Compound  Space group  Case  Theory  Remark  Result
Bi2MnSe4  C2/m  temperature: 300, mass of: Bi, mass: 121.8  Boltzmann equation in r2SCAN+rVV10, with Bi's mass set to 121.8  without scattering by spins  average lattice thermal conductivity at 300 K (BTE, r2SCAN) with the atomic mass of one element changed 1.16 W/(m K); maximum directional κL at 300 K from the r2SCAN phonon Boltzmann transport equation with one element's mass modified 1.74 W/(m K); smallest principal component of the lattice thermal conductivity tensor at 300 K from the Boltzmann transport equation with r²SCAN and a modified mass for one element 0.64 W/(m K); κ_lat anisotropy ratio (max/min) at 300 K from the r2SCAN phonon BTE with mass substitution on a single element 2.72; mean phonon thermal conductivity of the isotopically pure crystal at 300 K from the Boltzmann transport equation in r2SCAN, with the mass of one element altered 1.17 W/(m K); r2SCAN phonon thermal conductivity in the a direction at 300 K from Boltzmann transport theory with one element's mass artificially altered 1.08 W/(m K)
chalcopyrite BeSiAs2  -  temperature: 300, mass of: Si, mass: 72.6  Boltzmann equation in r2SCAN, with Si's mass set to 72.6  -  average lattice thermal conductivity at 300 K (BTE, r2SCAN) with the atomic mass of one element changed 58.54 W/(m K); maximum directional κL at 300 K from the r2SCAN phonon Boltzmann transport equation with one element's mass modified 59.03 W/(m K); smallest principal component of the lattice thermal conductivity tensor at 300 K from the Boltzmann transport equation with r²SCAN and a modified mass for one element 57.56 W/(m K); κ_lat anisotropy ratio (max/min) at 300 K from the r2SCAN phonon BTE with mass substitution on a single element 1.03; mean phonon thermal conductivity of the isotopically pure crystal at 300 K from the Boltzmann transport equation in r2SCAN, with the mass of one element altered 59.77 W/(m K); mean fractional linewidth ⟨Γ/ω⟩ at T = 300 K from the phonon BTE (r2SCAN, one element assigned a different mass) 0.25 %
HgInAsSe  R3m  temperature: 300, mass of: Hg, mass: 114.8  Boltzmann equation in r2SCAN+rVV10, with Hg's mass set to 114.8  without scattering by electrons  average lattice thermal conductivity at 300 K (BTE, r2SCAN) with the atomic mass of one element changed 1.71 W/(m K); maximum directional κL at 300 K from the r2SCAN phonon Boltzmann transport equation with one element's mass modified 1.86 W/(m K); smallest principal component of the lattice thermal conductivity tensor at 300 K from the Boltzmann transport equation with r²SCAN and a modified mass for one element 1.41 W/(m K); κ_lat anisotropy ratio (max/min) at 300 K from the r2SCAN phonon BTE with mass substitution on a single element 1.32; mean phonon thermal conductivity of the isotopically pure crystal at 300 K from the Boltzmann transport equation in r2SCAN, with the mass of one element altered 1.71 W/(m K); r2SCAN phonon thermal conductivity in the a direction at 300 K from Boltzmann transport theory with one element's mass artificially altered 1.86 W/(m K)
Cu3NbTe3S  R3m  temperature: 300, mass of: S, mass: 127.6  Boltzmann equation in r2SCAN, with S's mass set to 127.6  -  average lattice thermal conductivity at 300 K (BTE, r2SCAN) with the atomic mass of one element changed 4.42 W/(m K); maximum directional κL at 300 K from the r2SCAN phonon Boltzmann transport equation with one element's mass modified 4.51 W/(m K); smallest principal component of the lattice thermal conductivity tensor at 300 K from the Boltzmann transport equation with r²SCAN and a modified mass for one element 4.24 W/(m K); κ_lat anisotropy ratio (max/min) at 300 K from the r2SCAN phonon BTE with mass substitution on a single element 1.06; mean phonon thermal conductivity of the isotopically pure crystal at 300 K from the Boltzmann transport equation in r2SCAN, with the mass of one element altered 4.50 W/(m K); mean fractional linewidth ⟨Γ/ω⟩ at T = 300 K from the phonon BTE (r2SCAN, one element assigned a different mass) 1.16 %